Calculated properties

Tl₂Cu₂ZrSe₄ [C2/m] by SevenNet-0 (machine-learned potential) => ΔE_f -0.67 eV per atom
Zr4SnS10 [C2/m] by DFT-LDA (remark: doubtful: it includes the strain energy of another functional's geometry) => ΔE_f -1.50 eV per atom